Simulation summary

PRuZn (Pnma, #62) by DFT-r2SCAN => Zn quadrupolar coupling constant CQ (absolute value) 7.27 MHz, highest Zn NQR frequency 2.12 MHz, principal component of the electric field gradient at the phosphorus site 5.76 ×10²¹ V/m², quadrupole asymmetry parameter for phosphorus 0.50